Computed values

compound	space group	case	functional	remark	result
tetragonal Pb₂SeTe	P4/nmm	neutral missing Te atom, 32-atom cell	TPSSh	-	total spin moment ms of the cell 0.000 μ_B; maximum local spin moment 0.000 μ_B
tetragonal Zr₃SiO₈	I-42m	N-on-O substitution (4-fold site), 1 in 32	r2SCAN+rVV10	-	total spin moment ms of the cell 1 μ_B; maximum local spin moment 0.562 μ_B
cubic Sr₃GeO₅	P-43m	Al-on-Ge substitution, 1 in 4	r2SCAN	-	total spin moment ms of the cell 1 μ_B; maximum local spin moment 0.236 μ_B
ZrSn3S7Se	P1	As substituting for S (site 3 of 7), 1 in 14	rVV10	doubtful: the moment doesn't fit the electron count, so bands are partly filled on this k-mesh	total spin moment ms of the cell 0.750 μ_B; maximum local spin moment 0.244 μ_B
trigonal CaMgS₂O₈	P-3m1	Cu-on-Mg substitution, 1 in 6	PBEsol	-	total spin moment ms of the cell 1 μ_B; maximum local spin moment 0.670 μ_B
trigonal GeBi₄Te₇	P-3m1	Pt-on-Bi substitution (site 2 of 2), 1 in 12	PBEsol	doubtful: the moment doesn't fit the electron count, so bands are partly filled on this k-mesh	total spin moment ms of the cell 0.876 μ_B; maximum local spin moment 0.177 μ_B
hexagonal perovskite Ba₅Nb₄O₁₅	-	In-on-Nb substitution (3-fold site), 1 in 4	LDA	-	total spin moment ms of the cell 2 μ_B; maximum local spin moment 0.384 μ_B
triclinic Ba₂LaRuO₆	P-1	Ge-on-O substitution (site 2 of 3), 1 in 18	PBEsol	not the ground state; doubtful: two programs disagree under PBEsol	total spin moment ms of the cell 7 μ_B
M-type GdTaO₄	-	Pt-on-Ta substitution, 1 in 4	BEEF-vdW	-	total spin moment ms of the cell 29 μ_B; maximum local spin moment 6.774 μ_B
rhombohedral In₅Al₃As₈	R3m	Si-on-Al substitution (site 1 of 3), 1 in 9	N12	doubtful	total spin moment ms of the cell 0.375 μ_B; maximum local spin moment 0.052 μ_B
Li3Tl2Br5	C2/m	neutral Br vacancy (site 3 of 3), 30-atom cell	LDA	doubtful: the moment doesn't fit the electron count, so bands are partly filled on this k-mesh	total spin moment ms of the cell 0.852 μ_B; maximum local spin moment 0.099 μ_B
monoclinic LaB₃O₆	C2/c	As-on-O substitution (site 1 of 3), 1 in 36	PBEsol	-	total spin moment ms of the cell 1 μ_B; maximum local spin moment 0.261 μ_B
Mg2NiBr6	C2/m	Te substituting for Br (next to 2 Mg and 1 Ni), 1 in 18	r2SCAN+rVV10	-	total spin moment ms of the cell 5 μ_B; maximum local spin moment 1.553 μ_B
trigonal Ga₂Al₂P₃Sb	P3m1	neutral missing Sb atom, 32-atom cell	r2SCAN+D4	doubtful: the moment doesn't fit the electron count, so bands are partly filled on this k-mesh	total spin moment ms of the cell 0.556 μ_B; maximum local spin moment 0.059 μ_B
ilmenite-type NiTiO₃	-	Mn-on-Ti substitution, 25% Mn	N12	not the ground state	total spin moment ms of the cell 11 μ_B; maximum local spin moment 2.686 μ_B
orthorhombic Ca₃NbN₃	Cmcm	neutral missing Ca atom (5-fold site), 28-atom cell	HLE17	doubtful: the moment doesn't fit the electron count, so bands are partly filled on this k-mesh	total spin moment ms of the cell 1.333 μ_B; maximum local spin moment 0.431 μ_B